Simulation summary

Formula  Space group  Case  Functional  Remark  log10 of the equilibrium concentration of dissolved Br in atoms per host atom at 100 °C  log10 of the equilibrium concentration of dissolved Br in atoms per host atom at 400 °C  log10 of the equilibrium concentration of dissolved Br in atoms per host atom at 800 °C
ZrN  Fm-3m  interstitial Br, Br takes a site of N and pushes that atom out, under 1 bar each of HBr and H2, if no compound forms  r²SCAN+rVV10 on rescaled r²SCAN geometries  not checked against measurements; the small cell strains the interstitial, raising its energy  -131.0  -74.8  -48.7